Calculated properties

Q: What does r2SCAN shifted to the HSE06 gap with spin–orbit coupling give for scandium(III) telluride [P-1, triclinic]?
A: The refractive index in the long-wavelength limit is 3.32, the electronic dielectric constant is 11.0, the refractive index at 589 nm is 4.15, the birefringence in the long-wavelength limit is 0.051, the birefringence (λ = 589 nm) is 0.504 and the photon energy hν at the 1 per micron onset of direct absorption is 1.01 eV.

Q: What does r2SCAN+rVV10 shifted to the HSE06 gap give for LiAg2IrF8 [P2/m]?
A: The refractive index in the long-wavelength limit is 2.94, the electronic dielectric constant is 8.66, the refractive index at 589 nm is 0.98, the birefringence in the long-wavelength limit is 1.520, the birefringence (λ = 589 nm) is 0.634 and the photon energy hν at the 1 per micron onset of direct absorption is 0.67 eV.

Task: estimate the r2SCAN+rVV10 shifted to the HSE06 gap result for C19H18N2O [Cc, monoclinic].
Answer: refractive index in the long-wavelength limit 1.87, electronic dielectric constant 3.50, refractive index at 589 nm 1.97, birefringence in the long-wavelength limit 0.343, birefringence (λ = 589 nm) 0.415 and Abbe number 9.7

Q: What does r2SCAN+rVV10 shifted to the HSE06 gap give for the strontium calcium tin selenide SrCa2SnSe4 [P2/m, monoclinic]?
A: The refractive index in the long-wavelength limit is 2.61, the electronic dielectric constant is 6.81, the refractive index at 589 nm is 2.87, the birefringence in the long-wavelength limit is 0.042, the birefringence (λ = 589 nm) is 0.070 and the photon energy hν at the 1 per micron onset of direct absorption is 2.50 eV.

Task: estimate the r2SCAN shifted to the HSE06 gap result for Cl2 Cs1 Na1 O6 [C2/c, monoclinic].
Answer: refractive index in the long-wavelength limit 1.55, electronic dielectric constant 2.41, refractive index at 589 nm 1.57, birefringence in the long-wavelength limit 0.153, birefringence (λ = 589 nm) 0.161 and Abbe number 56

Task: estimate the r2SCAN+rVV10 shifted to the HSE06 gap result for the magnesium mercury tin arsenide MgHgSn2As4 [I-4, tetragonal].
Answer: refractive index in the long-wavelength limit 3.64, electronic dielectric constant 13.3, refractive index at 589 nm 4.52, birefringence in the long-wavelength limit 0.003, birefringence (λ = 589 nm) 0.298 and photon energy hν at the 1 per micron onset of direct absorption 0.54 eV

Task: estimate the r2SCAN shifted to the HSE06 gap result for Ba1 O8 P2 Sr2 [R-3m, rhombohedral].
Answer: refractive index in the long-wavelength limit 1.72, electronic dielectric constant 2.96, refractive index at 589 nm 1.73, birefringence in the long-wavelength limit 0.001, birefringence (λ = 589 nm) 0.001 and Abbe number 73

Task: estimate the r2SCAN shifted to the HSE06 gap result for La2CuTiS5 [Cmc21].
Answer: refractive index in the long-wavelength limit 2.96, electronic dielectric constant 8.74, refractive index at 589 nm 3.43, birefringence in the long-wavelength limit 0.063, birefringence (λ = 589 nm) 0.379 and photon energy hν at the 1 per micron onset of direct absorption 1.58 eV

Q: What does r2SCAN shifted to the HSE06 gap give for the strontium calcium sulfide SrCa4S5 [C2/m, monoclinic]?
A: The refractive index in the long-wavelength limit is 2.11, the electronic dielectric constant is 4.47, the refractive index at 589 nm is 2.19, the birefringence in the long-wavelength limit is 0.000, the birefringence (λ = 589 nm) is 0.000 and the Abbe number is 20.

Task: estimate the r2SCAN+rVV10 shifted to the HSE06 gap result for the thallium erbium bromide Tl2ErBr5 [C2/c, monoclinic].
Answer: refractive index in the long-wavelength limit 2.06, electronic dielectric constant 4.23, refractive index at 589 nm 2.13, birefringence in the long-wavelength limit 0.033, birefringence (λ = 589 nm) 0.041 and Abbe number 20

Task: estimate the r2SCAN+U shifted to the HSE06 gap result for Fe4O5 [Cmcm].
Answer: refractive index in the long-wavelength limit 2.53, electronic dielectric constant 6.38, refractive index at 589 nm 2.32, birefringence in the long-wavelength limit 0.138, birefringence (λ = 589 nm) 0.633 and photon energy hν at the 1 per micron onset of direct absorption 1.45 eV

Q: What does r2SCAN+U shifted to the HSE06 gap give for Rb2NiPdCl6 [Fm-3m]?
A: The refractive index in the long-wavelength limit is 2.04, the electronic dielectric constant is 4.16, the refractive index at 589 nm is 2.19, the photon energy hν at the 1 per micron onset of direct absorption is 2.80 eV, the calculated E_onset − Eg is 1.20 eV and the photon energy hν at the 10 per micron onset of direct absorption is 3.17 eV.

Task: estimate the r2SCAN+rVV10 shifted to the HSE06 gap result for the potassium arsenide K2As [R-3m, rhombohedral].
Answer: refractive index in the long-wavelength limit 2.57, electronic dielectric constant 6.63, refractive index at 589 nm 2.65, birefringence in the long-wavelength limit 0.216, birefringence (λ = 589 nm) 1.136 and photon energy hν at the 1 per micron onset of direct absorption 0.68 eV

Task: estimate the r2SCAN shifted to the HSE06 gap result for silver hydrogen phosphate [P3112, trigonal].
Answer: refractive index in the long-wavelength limit 1.83, electronic dielectric constant 3.35, refractive index at 589 nm 1.87, birefringence in the long-wavelength limit 0.013, birefringence (λ = 589 nm) 0.017 and Abbe number 30
In the lab, Ag2HPO4 (phase not stated) shows a refractive index of 1.8036 (single crystal, at 589 nm, in the basal plane, hexagonal, relative to air).

Task: estimate the r2SCAN shifted to the HSE06 gap result for the rubidium cadmium zirconium fluoride RbCdZrF7 [Cmcm, orthorhombic].
Answer: refractive index in the long-wavelength limit 1.49, electronic dielectric constant 2.22, refractive index at 589 nm 1.50, birefringence in the long-wavelength limit 0.010, birefringence (λ = 589 nm) 0.010 and Abbe number 81

Q: What does r2SCAN+rVV10 shifted to the HSE06 gap give for the rubidium potassium cadmium antimonide Rb2K2CdSb2 [R-3m, rhombohedral]?
A: The refractive index in the long-wavelength limit is 2.37, the electronic dielectric constant is 5.60, the refractive index at 589 nm is 3.08, the birefringence in the long-wavelength limit is 0.640, the birefringence (λ = 589 nm) is 1.434 and the photon energy hν at the 1 per micron onset of direct absorption is 1.91 eV.

Task: estimate the r2SCAN+rVV10 shifted to the HSE06 gap result for Ba1 O1 Te1 Zn1 [P3m1, trigonal].
Answer: refractive index in the long-wavelength limit 2.38, electronic dielectric constant 5.65, refractive index at 589 nm 2.54, birefringence in the long-wavelength limit 0.293, birefringence (λ = 589 nm) 0.400 and Abbe number 10

Q: What does r2SCAN shifted to the HSE06 gap give for K2CeO3 [C2/m]?
A: The refractive index in the long-wavelength limit is 1.86, the electronic dielectric constant is 3.45, the refractive index at 589 nm is 1.91, the birefringence in the long-wavelength limit is 0.099, the birefringence (λ = 589 nm) is 0.117 and the Abbe number is 24.

Q: What does r2SCAN shifted to the HSE06 gap give for bismuth titanium niobate [I4mm, tetragonal]?
A: The refractive index in the long-wavelength limit is 2.43, the electronic dielectric constant is 5.92, the refractive index at 589 nm is 2.53, the birefringence in the long-wavelength limit is 0.091, the birefringence (λ = 589 nm) is 0.107 and the Abbe number is 21.

Q: What does r2SCAN shifted to the HSE06 gap give for Ge2 Na2 S5 [Cmcm, orthorhombic]?
A: The refractive index in the long-wavelength limit is 2.13, the electronic dielectric constant is 4.52, the refractive index at 589 nm is 2.21, the birefringence in the long-wavelength limit is 0.049, the birefringence (λ = 589 nm) is 0.061 and the Abbe number is 17.

Q: What does r2SCAN+U shifted to the HSE06 gap give for RbTl2V3F12 [R-3m]?
A: The refractive index in the long-wavelength limit is 1.60, the electronic dielectric constant is 2.56, the refractive index at 589 nm is 1.62, the birefringence in the long-wavelength limit is 0.054, the birefringence (λ = 589 nm) is 0.054 and the Abbe number is 41.

Task: estimate the r2SCAN+U+rVV10 shifted to the HSE06 gap result for the rubidium thallium chromium bromide RbTl2CrBr6 [R-3, rhombohedral].
Answer: refractive index in the long-wavelength limit 1.99, electronic dielectric constant 3.97, refractive index at 589 nm 2.08, birefringence in the long-wavelength limit 0.003, birefringence (λ = 589 nm) 0.004 and Abbe number 14

Task: estimate the r2SCAN shifted to the HSE06 gap with spin–orbit coupling result for CsRb2Pb2Br7 [C2/m].
Answer: refractive index in the long-wavelength limit 2.02, electronic dielectric constant 4.09, refractive index at 589 nm 2.20, birefringence in the long-wavelength limit 0.085, birefringence (λ = 589 nm) 0.150 and photon energy hν at the 1 per micron onset of direct absorption 1.64 eV

Q: What does r2SCAN+rVV10 shifted to the HSE06 gap give for C4H3N5O3 [P21/c, monoclinic]?
A: The refractive index in the long-wavelength limit is 1.99, the electronic dielectric constant is 3.95, the refractive index at 589 nm is 2.24, the birefringence in the long-wavelength limit is 0.618, the birefringence (λ = 589 nm) is 1.051 and the photon energy hν at the 1 per micron onset of direct absorption is 2.53 eV.